Q: What does r2SCAN meta-GGA give for an O atom (bonded to 1 In, 1 Ga and 2 Zn; 3.65 Å from the defect) at interstitial H (charge +1; as a hydroxyl; nearest metals Zn at 2.5 Å, Zn at 2.7 Å, Ga at 2.8 Å, In at 2.8 Å and In at 2.9 Å) in In-Ga-Zn oxide (amorphous, 2:2:1 metal atomic ratio) (remark: not checked against measurements; a learned potential made the glass; without the cell's charged background, about 0.2 eV higher per unit of positive charge; with the core hole its sign may differ)?
A: The initial-state O 1s binding-energy shift (relative to its element's mean in the defect-free film) is 0.18 eV and the initial-state O 1s binding-energy shift (relative to the same atom without the defect) is 0.06 eV.

Q: What does a collision-limit estimate on r2SCAN-D4//PBE0-D3(BJ) give for the gas-phase reaction NbF2 → NbF + F (remark: not checked against measurements)?
A: The log10 of an upper bound on the high-pressure rate constant in s⁻¹ (200 °C) is -54.2, the log10 of an upper bound on the high-pressure rate constant in s⁻¹ (300 °C) is -41.8 and the log10 of an upper bound on the high-pressure rate constant in s⁻¹ (400 °C) is -33.2.

Q: What does rev-vdW-DF2 give for adsorbed OH on bare Mo(110) (molecular adsorption, coverage 0.89 nm⁻²) (remark: the same calculation in r2SCAN+rVV10 missed its lab check)?
A: The adsorption energy (negative if bound) is -4.51 eV.

Q: What does r2SCAN+rVV10 give for a rutile TiO$_2$ supercell (12 formula units) containing 1 oxygen vacancy and 1 Zn substituting for Ti (most stable of the arrangements considered, mechanically free, symmetry Pm) (remark: not checked against measurements)?
A: The effective coordination number of Zn is 5, the largest displacement of Zn from its ideal site is 0.12 Å and the largest displacement of O from its ideal site is 0.17 Å.